First-principles data

We ran PBEsol on HSE06 geometries on Si on Hf's site next to Ti on Hf's site in HfSiO4 (I41/amd) (charge +1, spin 1/2, about C1 symmetry, nucleus: Ti with 7 O at 1.88 to 2.17 Å, part of the defect, 5.41 Å from the atom with the most spin) (remark: not checked against measurements) and found that its quadrupole coupling eQVzz/h of ⁴⁷Ti is 20.9 MHz.
When Tc_Ti in rutile TiO2 (P42/mnm) (charge -1, spin 1, about D2h symmetry, nucleus: Ti with 6 O at 1.93 to 1.99 Å, 3.58 Å from the atom with the most spin, mean of 4 alike) is calculated with HSE06 (remark: not checked against measurements), the quadrupole coupling eQVzz/h of ⁴⁷Ti is -20.8 MHz and the field-gradient asymmetry η is 0.57.
When Ru_Ti in tetragonal SrTiO3 (charge 0, spin 1, about C1 symmetry, nucleus: Ti with 6 O at 1.87 to 2.04 Å, 3.92 Å from the atom with the most spin) is calculated with HSE06 (remark: not checked against measurements; some of the distortion may be the host's own), the quadrupole coupling eQVzz/h of ⁴⁷Ti is 11.1 MHz and the field-gradient asymmetry η is 0.44.